DFT results

crystal; symmetry; method; result
NiCrO4; C2/m; r²SCAN+U; "Ni 3d orbital occupancy per atom 8.1; occupied Ni 3d band centre relative to the VBM -2.64 eV; Cr 3d orbital occupancy per atom 3.9; occupied Cr 3d band centre relative to the VBM -4.11 eV; O 2p orbital occupancy per atom 4.8; occupied O 2p band centre relative to the VBM -2.87 eV"
ordered Pd8Sb0.5P2.5; P-1; r2SCAN meta-GGA; "P 3p orbital occupancy per atom 3.5; phosphorus 3p band centre (filled states only, Fermi level at zero) -5.18 eV"